Computed values

Within ωB97M-V/SMD//B3LYP-D4 with 12 explicit outer waters, the neutral complex [Ru(CH2N5)2(H2O)4] in water (octahedral, singlet, ligand bound by 2 ring N; ligand, in any protonation state: 5-aminotetrazolate) is found to have a total intrinsic atomic orbital charge on the outer waters of 0.00 e.
Within ωB97M-V/SMD//B3LYP-D4 with 12 explicit outer waters, [WO2(C3H2O4)2]²⁻(aq) (octahedral, singlet, ligand bound by 4 carboxyl O; ligand, in any protonation state: malonate) is found to have a total intrinsic atomic orbital charge on the outer waters of -0.51 e.